amorphous HfO₂ surface at a coverage of 6.7 OH per nm², Hf atom (in Cl3Hf; bonded to 3 Cl, and to 2 O of the surface) of the adsorbed product of the step O-H* + HfCl4 → O-HfCl3* + HCl, areal coverage of 0.84 per square nanometer by r2SCAN ΔSCF on r2SCAN+rVV10 geometries (remark: not checked against measurements; one small patch, and a learned potential made the glass; the product may have lower forms; less sure for a transition metal in a compound) -> Hf 4f7/2 binding energy shift relative to Hf bonded to 4 Cl in gas-phase HfCl₄ -3.05 eV, initial-state contribution to the Hf 4f7/2 core-level shift relative to Hf bonded to 4 Cl in gas-phase HfCl₄ -2.10 eV, screening term in ΔEB(Hf 4f7/2) relative to Hf bound to 4 Cl in HfCl₄(g) -0.95 eV